First-principles data

r2SCAN predicts that the (001) surface of AgCu3In (space group P-1) (6.1 Å film) has a WF of 4.17 eV.

r2SCAN gives orthorhombic CoSc2As (space group No. 38) a ΔHf of -0.84 eV atom⁻¹.

HSE06 predicts that Ta4IrCo (space group P4/mcc) has an average DOS within approximately ±0.4 eV of the Fermi level of 0.653 states/eV per atom.

PET-OMat-S (machine-learned potential) gives the (110) surface of Nb5Cu (space group P4/mmm) (4.7 Å film) a surface energy per unit area of 2.04 J/m^2.

PBEsol+DMFT gives rhombohedral NiLiF3 (space group No. 148) a largest paramagnetic-state d-shell local moment at long times of 1.931 Bohr magnetons and a largest unscreened (instantaneous) d-shell local moment of 1.948 Bohr magnetons.

r2SCAN predicts that Zr_Ti (site 1 of 2) in trigonal Ti3Sr2BaO9 (space group No. 164) (1 in 6) has a substitution energy E_sub of -0.56 eV.

PET-OMAD-S (machine-learned potential) gives the (1 0 0) face of orthorhombic PtSiS (space group No. 29) (5.8 Å film) a surface energy per unit area of 0.72 J/m^2.

r2SCAN predicts that the (0 0 1) face of orthorhombic Mo2TaTi (space group No. 63) (4.5 Å film) has a mean nearest-neighbour (NN) spacing of 2.627 Å, a separation of the film's two opposite outermost atomic planes of 2.106 Å and a smallest interatomic separation of 2.626 Å.

PBEsol gives N_P in NiAs-type aluminum phosphide (space group No. 194) (1 in 24) (remark: doubtful) an average DOS within approximately ±0.4 eV of the Fermi level of 0.207 states/eV per atom.

LDA gives P_Se (site 3 of 3) in monoclinic Cd4Se3Te (space group No. 6) (1 in 12) (remark: doubtful: it includes the strain energy of another functional's geometry) a substitution energy E_sub of 1.88 eV.

r2SCAN+SOC gives the (1 0 0) face of wurtzite-derived Mg2SbN3 (5.1 Å film) (remark: doubtful: it includes the strain energy of another functional's geometry) a surface energy per unit area of 1.44 J/m^2.

r2SCAN0 gives V_Se× (site 3 of 5) in monoclinic Cd4Mg2SSe5 (space group No. 6) (48-atom cell) (remark: doubtful: the k-points may have missed a band edge, or a crossing of bands) a calculated widest DOS gap near the Fermi level EF of 3.401 eV and a calculated gap between the highest occupied and lowest unoccupied levels of 3.401 eV.

HSE06 predicts that the (0 0 1) face of monoclinic MnTiO4 (space group No. 13) (4.9 Å film) (remark: not the ground state) has a surface energy per unit area of 1.16 J/m^2.

SOGGA11 gives Sn_i× in tetragonal SnPt12Y3 (space group No. 123) (32-atom cell) an average DOS within approximately ±0.4 eV of the Fermi level of 0.407 states/eV per atom.

HSE06 gives the (11-20) face of hexagonal Zr4C2TeSe (space group No. 187) (8.7 Å film) a calculated band-gap energy of 0.00 eV.

HSE06 gives the (0 0 1) face of monoclinic WScN3 (space group No. 11) (15.0 Å film) an ionisation energy of 6.05 eV.

r2SCAN gives V_In× (site 2 of 3) in rhombohedral Bi3In4 (space group No. 148) (28-atom cell) an average DOS within approximately ±0.4 eV of the Fermi level of 0.383 states/eV per atom.

HSE06 predicts that S_O (next to 4 Al) in CaTi2O4-type magnesium aluminate (6.25% S) has a lattice constant a of 2.873 Å, a lattice parameter b of 9.477 Å, a lattice parameter c of 9.419 Å, a mean dopant–neighbour distance over the 4 closest atoms of 2.220 Å and a ΔV/V (per-atom volumes) of 7.809 %.

rMS-RPBEl gives a (101) film of Au4Fe (about 8 Å thick ({551} on the underlying cubic axes)) a net magnetization of 0.65 μ_B/atom.

r2SCAN gives Ge_Au× (site 2 of 3) in tetragonal AgAu4La2Ge3 (space group No. 115) (30-atom cell) an average outward displacement of the defect's nearest neighbors of 0.033 Å and a largest host-atom relaxation distance of 0.141 Å.

PBEsol predicts that rhombohedral PtRu (space group No. 166) has a ΔHf of -0.01 eV atom⁻¹.

PBEsol predicts that tetragonal Pt12VNbTi2 (space group No. 139) has a ΔHf of -0.70 eV atom⁻¹.

BLYP gives tetragonal Pd2HfSr (space group No. 123) an average DOS within approximately ±0.2 eV of the Fermi level of 0.614 states/eV per atom and a mean carrier speed at the Fermi energy of 4.352 10⁵ m/s.

HSE12s gives hexagonal SnLaMg (space group No. 189) an average DOS within approximately ±0.4 eV of the Fermi level of 0.697 states/eV per atom.

optB88-vdW gives triclinic Pt4SeS5Te2 (space group No. 1) an average DOS within approximately ±0.4 eV of the Fermi level of 0.236 states/eV per atom.

r2SCAN predicts that Li4YLu3Pt4Ge4 (space group P-43m) (remark: doubtful: two programs disagree under PBEsol) has an electron effective mass of 0.29 m_e.

PBEsol+D3 predicts that a (010) film of AlAg2F5 (about 14 Å thick (on the ordered crystal's own axes), with Cl for the outermost F) has an electron affinity of 6.00 eV.

LDA gives As substituting for Si (site 3 of 3) in Ge5Si3C6 (space group Cm) (1 in 9) (remark: doubtful: it includes the strain energy of another functional's geometry) a substitution energy E_sub of 2.20 eV.

PBEsol predicts that CaRh2Ge2 (space group I4/mmm) has an average DOS within approximately ±0.2 eV of the Fermi level of 0.318 states/eV per atom.

MACE-MPA-0 (machine-learned potential) gives Sc6HfTi3N8 (space group Cm) a mean atomic volume of 12.3 Å^3/atom.

WC predicts that H_i× in orthorhombic Co13V3 (space group No. 38) (32-atom cell, V-rich) (remark: doubtful: it includes the strain energy of another functional's geometry) has a defect formation energy of -0.26 eV.

HSE06 predicts that triclinic Sn3Ge3STe5 (space group No. 1) has a calculated widest DOS gap near the Fermi level EF of 0.380 eV and a calculated gap between the highest occupied and lowest unoccupied levels of 0.380 eV.